At the DFT (PBE) level, TiSi (titanium monosilicide) in Cmmm, orthorhombic ((010) in-plane biaxial strain of +1%) shows a minimum optical phonon frequency ω_min at the Γ point (imaginary modes negative) of 125.6 cm-1.
At the SevenNet-0 (machine-learned potential) level, Ca2NbSnO6 in P4/mmm shows a minimum optical phonon frequency ω_min at the Γ point (imaginary modes negative) of -125.3 cm-1.
According to DFT-LDA, an ultrathin sheet of MgZnPI (+3% in-plane uniaxial strain perpendicular to the shortest lattice vector, other dimensions fixed) has a minimum optical phonon frequency ω_min at the Γ point (imaginary modes negative) of 26.84 cm-1.
According to DFT (PBEsol), cubic lead titanate in Pm-3m, cubic (optimized from Pm-3m input geometry) has a minimum optical phonon frequency ω_min at the Γ point (imaginary modes negative) of -149.7 cm-1 and a mean electronic dielectric constant ε_∞ of 8.644. In experiments on PbTiO3 (P4mm), the electronic permittivity is 7 (300 K).
At the DFT (PBEsol) level, SrMg2F6 in P-3m1, trigonal shows a minimum optical phonon frequency ω_min at the Γ point (imaginary modes negative) of 32.09 cm-1, a mean electronic dielectric constant ε_∞ of 2.255, a long-wavelength refractive index n_∞ averaged over polarisation directions of 1.502 and a refractive index difference n_e − n_o of 0.000.
According to PET-OMat-S (machine-learned potential), zinc-blende AlP in F-43m (-4.5% uniaxial strain along [110]) has a minimum optical phonon frequency ω_min at the Γ point (imaginary modes negative) of 430.6 cm-1.
At the rev-vdW-DF2 level, In2PAs in P-4m2, tetragonal shows a minimum optical phonon frequency ω_min at the Γ point (imaginary modes negative) of 54.20 cm-1.
According to DFT (PBE), PbSnO3 (lead metastannate) in Amm2, orthorhombic has a minimum optical phonon frequency ω_min at the Γ point (imaginary modes negative) of -53.00 cm-1.
According to DFT (PBE), MnCo2Ge in Fm-3m has a minimum optical phonon frequency ω_min at the Γ point (imaginary modes negative) of 212.4 cm-1.
At the SevenNet-0 (machine-learned potential) level, AlCu in R-3m, rhombohedral shows a minimum optical phonon frequency ω_min at the Γ point (imaginary modes negative) of 170.1 cm-1.
According to PET-OMat-S (machine-learned potential), InAlSb2 in P3m1, trigonal has a minimum optical phonon frequency ω_min at the Γ point (imaginary modes negative) of 36.98 cm-1.
At the PET-OMat-S (machine-learned potential) level, InBP2 in R3m, rhombohedral shows a minimum optical phonon frequency ω_min at the Γ point (imaginary modes negative) of 108.4 cm-1.